Q: What does r²SCAN shifted to the HSE06 gap give for La₃ZnAlS₇ in P6₃, #173?
A: The refractive index in the long-wavelength limit is 2.44, the electronic contribution to the dielectric constant is 5.96, the real part of the complex refractive index at 589 nm is 2.57, the optical anisotropy Δn in the long-wavelength limit is 0.095, the optical birefringence at 589 nm is 0.110 and the Abbe no. is 15.